Computed values

formula; case; theory; remark; M_tot per cell [Bohr magnetons]; largest local spin magnetic moment μ_spin [Bohr magnetons]
rock-salt cadmium monosulfide; substitutional Cu impurity at the Cd site, substitution level 1/16; LDA; doubtful; 0.000; 0.000